{"compound": "BaCu2SnGe", "space_group": "I4mm, #107", "system": "-1.2% biaxial strain in the (001) plane", "method": "DFT (r2SCAN)", "density of states within about 0.2 eV of the Fermi energy [states/eV per atom]": 0.369, "E_strain [meV per atom]": 2.282, "mean in-plane normal stress in the tension-positive convention [GPa]": -1.387}
{"compound": "Sc4In3Ge", "space_group": "Pmm2", "method": "DFT (PBEsol)", "density of states within about 0.2 eV of the Fermi energy [states/eV per atom]": 0.880}
{"compound": "MoPt4Ni4", "space_group": "I4/mmm", "method": "DFT (r2SCAN)", "density of states within about 0.2 eV of the Fermi energy [states/eV per atom]": 1.185}
{"compound": "Cu2CrBr6", "space_group": "R3", "system": "on the lattice of Cu2CrCl6", "method": "optPBE-vdW", "density of states within about 0.2 eV of the Fermi energy [states/eV per atom]": 0.606, "spin polarization ratio near the Fermi energy [%]": 62.88, "largest local spin magnetic moment μ_spin [μ_B]": 2.837}
{"compound": "ZrTaCoSi2", "space_group": "I-4m2", "method": "DFT (PBEsol)", "density of states within about 0.2 eV of the Fermi energy [states/eV per atom]": 0.716, "spin polarization ratio near the Fermi energy [%]": -1.39, "largest local spin magnetic moment μ_spin [μ_B]": 1.030}
{"compound": "Sc2TiPd", "space_group": "P4/mmm, #123", "system": "on the lattice of Sc2ZrPd", "method": "DFT (LDA)", "remark": "doubtful", "density of states within about 0.2 eV of the Fermi energy [states/eV per atom]": 1.275, "average band velocity magnitude at EF [10⁵ m/s]": 2.476}
{"compound": "In3BiTe2", "space_group": "I4/mmm", "method": "DFT (LDA)", "density of states within about 0.2 eV of the Fermi energy [states/eV per atom]": 0.405}
{"compound": "CrHf2NbN4", "space_group": "I-4m2, #119", "method": "DFT (r2SCAN)", "density of states within about 0.2 eV of the Fermi energy [states/eV per atom]": 0.320, "spin polarization ratio near the Fermi energy [%]": 24.22, "largest local spin magnetic moment μ_spin [μ_B]": 3.176}
{"compound": "MnFe3PdNi3", "space_group": "Imm2, #44", "method": "DFT (PBEsol)", "density of states within about 0.2 eV of the Fermi energy [states/eV per atom]": 0.906, "spin polarization ratio near the Fermi energy [%]": -26.77, "largest local spin magnetic moment μ_spin [μ_B]": 2.940}
{"compound": "Fe2MnPd", "space_group": "Fm-3m", "system": "at 15 GPa", "method": "PBEsol+SOC", "density of states within about 0.2 eV of the Fermi energy [states/eV per atom]": 1.714, "largest local spin magnetic moment μ_spin [μ_B]": 2.416, "maximum magnitude of the site-projected orbital moment [μ_B]": 0.051}
{"compound": "HfMnAuRh", "space_group": "F-43m, #216", "system": "on the lattice of HfMnIrRh", "method": "DFT (LDA)", "density of states within about 0.2 eV of the Fermi energy [states/eV per atom]": 0.778, "average band velocity magnitude at EF [10⁵ m/s]": 4.914, "spin polarization ratio near the Fermi energy [%]": -22.77, "largest local spin magnetic moment μ_spin [μ_B]": 3.602}
{"compound": "Y4AlBi5", "space_group": "I4/m, #87", "method": "DFT (r2SCAN)", "density of states within about 0.2 eV of the Fermi energy [states/eV per atom]": 0.325}